Calculated properties

According to vdW-DF-C09, orthorhombic LaZrAgN (Cmcm) ((100)-plane biaxial strain: +1%) has a calculated band gap of 0.00 eV.
According to DFT-LDA, hexagonal RbFeI₃ (P6₃/mmc) (spin-parallel state) has a calculated band gap of 0.00 eV.
At the HSE06+D3(BJ) level, orthorhombic C₆H₁₅Cl₃CuN₂O (Pna2₁) (external pressure of 0.5 GPa) shows a calculated band gap of 3.26 eV.
According to r2SCANh, triclinic Sr₂Pb₄O₄BrCl₃ (P1) ((001) in-plane biaxial strain of -3%, no out-of-plane cell relaxation) has a calculated band gap of 3.19 eV.